Calculated properties

Calculations on gaseous Nb(NMe2)5 (name: pentakis(dimethylamido)niobium) with G0W0@ωB97X-D3(BJ)//ωB97X-D3(BJ) (remark: not checked against measurements) yield an E$_B$ of occupied level 19 (numbered from the HOMO, degenerate levels grouped) of 19.4 eV, an E$_B$ of occupied level 20 (numbered from the HOMO, degenerate levels grouped) of 19.7 eV, an E$_B$ of occupied level 21 (numbered from the HOMO, degenerate levels grouped) of 22.3 eV, an E$_B$ of occupied level 22 (numbered from the HOMO, degenerate levels grouped) of 22.6 eV, an E$_B$ of occupied level 23 (numbered from the HOMO, degenerate levels grouped) of 26.6 eV and an E$_B$ of occupied level 24 (numbered from the HOMO, degenerate levels grouped) of 27.0 eV. With r2SCAN on HSE06 geometries, we obtain for an Au atom occupying an Al lattice site in AlN (charge 0, spin 1, about C1 symmetry, nucleus: Au with 4 N at 2.11 to 2.18 Å, part of the defect and with the most spin) (remark: transition-metal guests' couplings missed their lab check; the orbital term is left out, and may be large) an isotropic part of the ¹⁹⁷Au hyperfine tensor of -77.3 MHz and a b(¹⁹⁷Au) (A$_∥$ = A$_{iso}$ + 2b) of -5.91 MHz. With DFT-r2SCAN, we obtain for a Zn atom (bonded to 3 O; 3.36 Å from the defect) at an O vacancy holding one H (charge -1; as H on metal; the missing O was bonded to 2 In and 2 Zn; nearest metals Zn at 1.7 Å, In at 2.2 Å, Zn at 2.3 Å, In at 2.6 Å and Zn at 3.7 Å) in amorphous oxide with a metal composition of In:Ga:Zn = 3:1:1 (remark: not checked against measurements; a learned potential made the glass; it may ionize in a larger cell; metals trap two of the electrons, and in HSE06 such forms are almost never as stable as charge +1; without the cell's charged background, about 0.2 eV higher per unit of positive charge; with the core hole its sign may differ) an initial-state ΔBE(Zn 1s) vs. the Zn mean in the defect-free film of 0.32 eV and an initial-state chemical shift of the Zn 1s XPS binding energy from the same atom's defect-free value of -0.50 eV. Calculations on the transition state for diffusion of Cl into the Ni-terminated δ-Ni2Si(100) surface (axes b < a < c, 1.9 Cl atoms/nm², between its most stable site on the surface and that 2.15 to 4.3 Å deep) with rev-vdW-DF2 (remark: a whole plane shifted sideways, so it may depend on the slab's size; the saddle leads to a state with a displaced host atom) yield a maximum host-atom displacement of 1.03 Å and a deformation energy E$_{def}$ of the host lattice of 4.58 eV. Calculations on the gas-phase dissociative electron attachment e⁻ + ScCp2(SiH3) → ScCp(SiH3)⁻ + Cp with B2GP-PLYP-D3(BJ)//ωB97X-D3(BJ) (remark: not checked against measurements; a ground state's spin is unsure) yield a thermochemical reaction threshold ΔE(0 K) of 4.11 eV. Calculations on the aqueous cleavage of the Si-O bond of Si(OH)3-OB(OH)3⁻ (a cluster model of borosilicate glass) by HF with H3PO4 (3 additional explicit water molecules, 1 M preassociated etchant, alternative associative pathway, not the lowest path found) with PBE0-D3(BJ)/SMD//B3LYP-D4 (remark: this method missed its lab check) yield a ΔG‡ at 25 °C (maximum rise in G from the reactants or any prior minimum) of 63.8 kJ/mol. Calculations on Ca interstitial in a-In$_2$O$_3$ (charge state q = +2, electron chemical potential at midgap, average over the cells' most stable sites) with DD-PBE0 on r2SCAN geometries (remark: not checked against measurements; a learned potential made the glass) yield a formation energy with μ_Ca set to the energy of an isolated Ca atom of -7.76 eV. With RPBE ΔSCF on r2SCAN+rVV10 geometries, we obtain for a Cl atom (in Cl3Ti; bonded to Ti; one of 3 alike) of the adsorbed product of the step O-H* + TiCl4 → O-TiCl3* + HCl on O-terminated TiN(111) (1 ML of O on the sites of the next N layer, with H on one third of the O atoms) (coverage 1.08 × 10¹⁴ cm⁻²) (remark: its lab check passed, but had no case like this; an idealized termination; the product may have lower forms) a BE(Cl 2p3/2) relative to the Fermi edge with single-line experimental calibration of 197.93 eV. With DFT-r2SCAN, we obtain for a K interstitial neighboring a Mg atom occupying a Si lattice site in α-quartz SiO$_2$ (most stable configuration of each charge state) (remark: depends on the cell's size; not checked against measurements) a relaxation volume ΔV$_{rel}$ of the 0 charge state of 45.8 Å^3. With ωB97M-V/C-PCM//B3LYP-D4, we obtain for the wet-etch step in which aqueous F⁻ breaks the Si-H bond on silicon (modeled as the cluster SiH(SiH$_3$)(OH)-H) (explicit solvation by 3 further H2O, 1 mol dm⁻³ etchant, by an associative mechanism) (remark: this method missed its lab check; no saddle was found, so a constrained structure stands in for it) an activation free energy from the separated reactants to the first transition state (Si–F bond formation) at 25 °C of 46.4 kJ/mol. Calculations on an O atom (bonded to 1 In and 2 Ga; to 2 In and 2 Ga without the defect; 3.24 Å from the defect) at interstitial H (charge +1; as a hydroxyl; nearest metals Ga at 2.3 Å, In at 2.8 Å, Ga at 3.0 Å, Zn at 3.1 Å and Ga at 3.2 Å) in amorphous oxide with a metal composition of In:Ga:Zn = 1:4:1 with HSE06 on r2SCAN geometries (remark: such values missed their lab check; a learned potential made the glass; includes a lasting rearrangement of the glass) yield a C_Q (e²qQ/h) of ¹⁷O of 4.86 MHz. With PBEsol on HSE06 geometries, we obtain for an O vacancy with added 2 H (charge +4; 0.1 Å into the amorphous SiO2 from the interface; nearest its centre are O at 1.6 Å, H at 1.9 Å and O at 2.1 Å) in a stack of monoclinic HfO2(001) on amorphous SiO2 (remark: atoms' shifts narrowly missed their lab check; one small model of the interface; the passivant doesn't stay bonded at the defect) an initial-state shift in the 2p binding energy of one silicon atom caused by the defect centered 4.0 Å away of 0.51 eV, an initial-state shift in the 4f binding energy of one hafnium atom caused by the defect centered 4.0 Å away of 1.41 eV, an initial-state shift in the 1s binding energy of one oxygen atom caused by the defect centered 4.3 Å away of 1.03 eV, an initial-state shift in the 4f binding energy of one hafnium atom caused by the defect centered 4.4 Å away of 0.64 eV, a mean initial-state O 1s core-level shift (CLS) in binding energy due to the defect for 2 atoms at 4.5 Å from its centre of 0.78 eV and an initial-state shift in the 1s binding energy of one oxygen atom caused by the defect centered 4.6 Å away of 0.91 eV.